Ni2TiIn (space group Fm-3m) by r²SCAN → mass density 8.33 g/cm³, signed distance to the hull of all other phases (positive above) 24 meV per atom, cohesive energy (E$_{coh}$) 4.45 eV atom⁻¹, DOS(E$_{F}$) 0.87 per eV per atom